Co2BiTe in P-6m2, double counting: fixed, kelvin: 600 by PBEsol+DMFT at 600 K with a fixed double counting, paramagnetic → DMFT gap in the paramagnetic phase 0.0 eV, DMFT mass enhancement 2.1, Sommerfeld constant per formula unit calculated within DMFT 32.4 mJ/(mol K²), largest screened local moment along one axis from paramagnetic DMFT 0.7 μB, largest DMFT instantaneous local moment m_inst along the spin quantisation axis 1.53 μB
HfMnSb2 in P-3m1 by r2SCAN+rVV10 → V/N 23 A^3/atom